Calculated properties

We ran r²SCAN on Y<sub>6</sub>NiAl<sub>2</sub> (Immm) and found that its density is 4.48 g/cm³, its cohesive energy is 4.37 eV/atom and its states at Fermi level is 0.66 per eV per atom.
When Br (Cmcm) is calculated with r²SCAN+rVV10, the formation energy is -0.01 eV per atom.